Calculated properties

wurtzite Al$_{0.67}$Sc$_{0.33}$N alloyed with B at 8.33% of the cation sites ((0001) epitaxial film, +1% biaxial strain, alloy modeled by one Al$_{28}$Sc$_{16}$B$_{4}$N$_{48}$ SQS) was studied in PBEsol (remark: not checked against measurements), where its static permittivity perpendicular to c (at fixed strain) equals 10.84 and its static permittivity along c (at fixed strain) equals 19.05. wurtzite GaN with Sc on 16.7% of the cation sites ((0001) film at +3% biaxial strain, one quasi-random Ga40Sc8N48 cell) was studied in PBEsol (remark: not checked against measurements), where its static permittivity perpendicular to c (at fixed strain) equals 11.64 and its static permittivity along c (at fixed strain) equals 13.76. Within r2SCAN, (Mg, V)-codoped w-AlN with Mg on 25% and V on 12.5% of cation sites (cell and ions relaxed to zero stress, single Al$_{30}$Mg$_{12}$V$_{6}$N$_{48}$ SQS cell) (remark: the gap is narrow, which makes responses unsure) is found to have a static permittivity perpendicular to c (at fixed strain) of 10.08 and a static permittivity along c (at fixed strain) of 12.80. Within HSE06, wurtzite Al$_{0.83}$Sc$_{0.17}$N alloyed with La at 12.5% of the cation sites (cell and ions relaxed to zero stress, single Al$_{34}$Sc$_{8}$La$_{6}$N$_{48}$ SQS cell) is found to have a static permittivity perpendicular to c (at fixed strain) of 10.98 and a static permittivity along c (at fixed strain) of 14.46. wurtzite ZnO doped with Si (4.17% of cation sites), charge-compensated by cation vacancies (4.17% of cation sites) (cell and ions relaxed to zero stress, single Zn$_{44}$Si$_{2}$O$_{48}$ SQS cell) was studied in LDA (remark: not checked against measurements), where its static permittivity perpendicular to c (at fixed strain) equals 9.31 and its static permittivity along c (at fixed strain) equals 10.35. (Ca, Ti)-codoped w-GaN with Ca on 16.7% and Ti on 16.7% of cation sites (cell and ions relaxed to zero stress, single Ga$_{32}$Ca$_{8}$Ti$_{8}$N$_{48}$ SQS cell) was studied in HSE06 (remark: not checked against measurements), where its static permittivity perpendicular to c (at fixed strain) equals 11.29 and its static permittivity along c (at fixed strain) equals 13.87. wurtzite AlN with In on 25% of the cation sites (stress-free, one quasi-random Al36In12N48 cell) was studied in PBEsol, where its static permittivity perpendicular to c (at fixed strain) equals 9.32 and its static permittivity along c (at fixed strain) equals 10.82. wurtzite BeO alloyed with Zn at 50% of the cation sites (cell and ions relaxed to zero stress, single Be$_{24}$Zn$_{24}$O$_{48}$ SQS cell) was studied in r2SCAN (remark: not checked against measurements), where its static permittivity perpendicular to c (at fixed strain) equals 8.68, its static permittivity along c (at fixed strain) equals 9.41, its optical permittivity perpendicular to c equals 3.52 and its optical permittivity along c equals 3.60.